Computed values

Task: estimate the HISS+SOC result for the Mg3Y3PtSi2(10-10) surface [P-62m, #189] (18.6 Å film).
Answer: calculated energy gap 0.00 eV